[PBEsol on HSE06 geometries] rock salt magnesium monoxide, (V_O–Ti_Mg) defect complex, charge 0, spin 1, about C4v symmetry, nucleus: Mg with 5 O at 2.09 to 2.12 Å, 2.9 Å from the atom with the most spin, mean of 4 alike: ²⁵Mg NQCC = -1.14 MHz, atomic spin population (Voronoi partitioning) = 0.051 electrons